Simulation summary

RPBE run on orthorhombic palladium diselenide in Pbca (remark: it relaxed far from the starting structure; the highest of several in any direction) finished: zone-centre longitudinal optic mode frequency = 238 cm^-1